DFT results

Crystal	Space group	Case	Functional	Remark	Result
CoGaGe	P4/nmm, #129	under biaxial strain of -1.2% in the (001) plane	rSCAN	-	N(E) within ~0.2 eV of EF 0.311 states/eV per atom; spin polarization near the Fermi level 21.79 %; largest local magnetic moment (spin contribution) 0.650 Bohr magnetons
MoCo2Ni	P4/mmm, #123	-	vdW-DF-C09	doubtful: the average over energy may be far from the value at the Fermi level itself, and can even change the other way	N(E) within ~0.2 eV of EF 0.849 states/eV per atom
Co2PdSi2	P4/mbm, #127	under biaxial strain of +1.2% in the (100) plane	PBEsol	-	N(E) within ~0.2 eV of EF 0.558 states/eV per atom; strain energy per atom 3.867 meV/atom; average in-plane stress (tensile positive) 4.407 GPa
platinum dibismuthide (PtBi2)	C2/m, #12	-	AM05	-	N(E) within ~0.2 eV of EF 0.358 states/eV per atom